rev-vdW-DF2 gives the reaction Ti(NH3)F* → Ti(NH3)* + F* on N/Ti-terminated TiN(100) a length of the breaking Ti-F bond in the transition state of 2.66 Å, a magnitude of the imaginary frequency at the transition state in the rigid-slab approximation of 82 cm⁻¹, a q_ads(TS), net Bader charge of 0.31 e and a ZPE correction to the forward barrier of 0.00 eV.